formula	space group	system	method	remark	result
gallium niobate	Cmmm	(001) in-plane biaxial strain of +1%	PBE	-	calculated Eg^dir 1.570 eV
KSbSeTe	-	2D form	MACE-MPA-0 (machine-learned potential)	-	ΔEf -0.59 eV per atom
thallium(I) selenide	P63/mmc	under 0.5 GPa	GLLB-SC	-	CBM effective mass 0.13 m0
ZrTiSi4	F222	+0.8% biaxial strain in the (001) plane	PBE	doubtful	strain energy 1.627 meV/atom